{"compound": "V_O near the a-Al2O3/1L-WSe2 interface", "system": "4.9 Å deep in the a-Al2O3 layer measured from interface 2, bonded to 3 Al", "method": "HSE06+D3(BJ)", "remark": "one site in one model; a metastable level; this method missed its lab check", "ε(+1/0) − E_VBM (monolayer WSe2) [eV]": 0.59, "(+1/0) transition level below the conduction band minimum of monolayer WSe2 [eV]": 1.16, "defect level (+1/0) above E_V of a-Al2O3 [eV]": 2.89, "E_C − E_t (+1/0, a-Al2O3) [eV]": 2.55}